Formula; Case; Theory; Remark; ¹⁷O quadrupole coupling constant (C_Q) [MHz]; Quadrupolar asymmetry parameter ηQ
amorphous In-Ga-Zn oxide (In:Ga:Zn = 2:1:3); O atom (bonded to 1 Ga and 3 Zn at 1.94 to 2.05 Å), defect-free, quenched sample 5; r²SCAN; "such values missed their lab check; a learned potential made the glass"; -2.21; 0.53